First-principles data

r2SCAN on r2SCAN+rVV10 geometries gives a surface Ir atom (bonded to H and 9 Ir, and to Al of the adsorbate; 0.1 Å above the adsorbate-free surface's top heavy atom; one of 3 alike) beside reacted AlH3(NMe3) (split into C3H9AlN (on Ir) and 3 × H (on Ir)) on clean Ir(111) (surface coverage 0.98 nm⁻²) (remark: other products may be lower) an Ir Bader charge (ground state) of -0.36 e and a Bader charge on Ir in the core-hole state, including the charge of the hole of -0.47 e.
transition-state theory on r2SCAN+rVV10 (no better than guessing on published processes) predicts that the initial uptake of (cyclopentadienyl)tris(dimethylamido)hafnium after the inhibitor hexanethiol (100 Pa; a layer with a one-molecule gap in each cell wherever it stays) on bare Cu(111) versus amorphous SiO2 with 4.1 OH per nm² (precursor at 10 Pa) (remark: this method missed its lab check on sticking probabilities; first steps on ideal surfaces, not a film's selectivity; one patch of a glass that a learned potential made; the slab has a lower form; this approach missed its lab check on selectivity; uptake on Cu(111) is rough) has a log10 uptake rate on Cu(111) minus log10 uptake rate on SiO2 at 150 °C of -50.9 and a log10 uptake rate on Cu(111) minus log10 uptake rate on SiO2 at 250 °C of -42.4.
rev-vdW-DF2 gives CH3C(CH2)NCH/CoSi2(111) (Si-terminated) (remark: this method missed its lab check) a formation energy w.r.t. CH4(g) + NH3(g) + H2(g) of 4.22 eV.
HSE06 hybrid DFT gives a vacancy of B in free-standing monolayer h-BN (remark: such sites, shapes and spins missed their lab check) a total spin magnetization for charge state -1 of 2 μ_B and a total spin magnetization for charge state -2 of 1 μ_B.
DFT (PBEsol) gives Ru2Si in Pnma (remark: not checked against measurements) a product of bulk resistivity and electron mean free path for current along a, with constant mean free path of 15.2 ×10⁻¹⁶ Ω m², a b-axis ρ₀λ figure of merit in the constant-mean-free-path approximation of 9.47 ×10⁻¹⁶ Ω m², a ρ₀λ product along c (constant mean free path approximation) of 14.2 ×10⁻¹⁶ Ω m² and a directionally averaged resistivity–mean free path product, constant-λ approximation of 12.4 ×10⁻¹⁶ Ω m².
HSE06 hybrid DFT gives Mn_i in diamond cubic Si in No. 227 (charge +1, spin 2, about C3v symmetry, nucleus: Mn with 10 Si at 2.40 to 2.78 Å, part of the defect and with the most spin) (remark: transition-metal guests' couplings missed their lab check; the orbital term is left out, and may be large) a smallest-magnitude principal value of the ⁵⁵Mn hyperfine tensor of -91.7 MHz, a ⁵⁵Mn principal HFCC Aii (intermediate in magnitude) of -91.7 MHz, a largest-magnitude principal value of the ⁵⁵Mn hyperfine tensor of -137 MHz and a core-polarisation part of the ⁵⁵Mn Fermi contact term of -227 MHz.
ωB97M-V//ωB97X-D3(BJ) gives the homogeneous gas-phase silylation step SiCl(CH3)3 + SiH4 → CH3Si(CH3)2SiH3 + HCl an Eckart transmission coefficient for the highest-energy transition state at 100 °C of 1.2, an Eckart transmission coefficient for the highest-energy transition state at 200 °C of 1.1, an Eckart transmission coefficient for the highest-energy transition state at 300 °C of 1.1 and an Eckart transmission coefficient for the highest-energy transition state at 400 °C of 1.1.
B2GP-PLYP-D3(BJ)//ωB97X-D3(BJ) gives the gas-phase dissociative ionization e⁻ + GaMe(dmae) → Ga(dmae) + CH3⁺ + 2 e⁻ (dmae: 2-dimethylaminoethoxo) (remark: not checked against measurements) a 0 K thermochemical threshold energy of 10.82 eV.
LAK gives La2B3Br in No. 187 (structure optimized with r2SCAN) a ballistic conductance per unit area across the (0001) plane of 0.159 ×10¹⁵ S/m², a ballistic conductance per unit area across the (10-10) plane of 0.175 ×10¹⁵ S/m², a ballistic conductance per unit area across the (11-20) plane of 0.173 ×10¹⁵ S/m² and a ballistic conductance per unit area across the (10-11) plane of 0.178 ×10¹⁵ S/m².
scalar-relativistic r2SCAN gives a pair of neutral Cu and Pb atoms in vacuum (energetically most favorable electronic state identified) a highest occupied molecular orbital energy at a separation of 0.8 Å of -5.76 eV, a highest occupied molecular orbital energy at a separation of 0.9 Å of -6.02 eV, a highest occupied molecular orbital energy at a separation of 1 Å of -5.28 eV, a highest occupied molecular orbital energy at a separation of 1.1 Å of -4.80 eV, a highest occupied molecular orbital energy at a separation of 1.2 Å of -5.11 eV and a highest occupied molecular orbital energy at a separation of 1.3 Å of -5.35 eV.
scalar-relativistic PBE0 predicts that a pair of neutral Rh and Cs atoms in vacuum (lowest-lying state found, measured from the free-atom dissociation limit) (remark: not checked against measurements) has a pair interaction energy at an interatomic distance of 1.4 Å of 41.91 eV, a pair interaction energy at an interatomic distance of 1.5 Å of 25.61 eV, a pair interaction energy at an interatomic distance of 1.6 Å of 15.11 eV, a pair interaction energy at an interatomic distance of 1.8 Å of 4.055 eV, a pair interaction energy at an interatomic distance of 2 Å of -0.141 eV and a pair interaction energy at an interatomic distance of 2.2 Å of -1.347 eV.
r2SCAN+rVV10 gives the reaction Hf(CH3COO)2* + CH3COOH(g) → Hf(CH3COO)3* + H* (on O) at a top Hf atom (originally bonded to 5 O) on bare amorphous HfO2 (1.19 nm² cell) (remark: not checked against measurements; a state may be metastable; one patch of a glass that a learned potential made) a reaction energy of the ligand's uptake of -1.16 eV.